Simulation summary

| crystal | system | theory | remark | hafnium 4f7/2 ionisation energy referred to the adsorbate-free surface's vacuum level after calibration against a single measured line [eV] |
|---|---|---|---|---|
| amorphous HfO2 with 6.7 OH per nm² | surface Hf atom (bonded to 6 O, and to O of the adsorbate; 3.2 Å below the adsorbate-free surface's top heavy atom) beside intact adsorbed iPrOH, coverage 0.84 per nm² | PBEsol ΔSCF on r2SCAN+rVV10 geometries | its lab check passed, but had no case like this; one small patch, and a learned potential made the glass; its calibration, in a metal, may not carry over; less sure for a transition metal in a compound | 20.44 |
| α-cristobalite SiO$_2$(101) surface with 4.9 single silanol groups per nm² | Hf atom (in C16H41HfN4; bonded to 4 N, and to O of the surface) of reacted Hf(NEt2)4 (turned into C16H41HfN4 (with H from the slab, on O)), coverage 0.61 per nm² | PBEsol ΔSCF on r2SCAN+rVV10 geometries | its lab check passed, but had no case like this; its calibration, in a metal, may not carry over; other products may be lower; less sure for a transition metal in a compound | 20.14 |